In8PAs7 (Pmm2), silicon at the arsenic position (Si_As) (site 5 of 5), site fraction 1/14 / PBEsol / substitution energy E_sub 1.44 eV